PbCdSe2 (space group P3m1, no. 156)
functional: PW91
calculated energy gap: 0.83 eV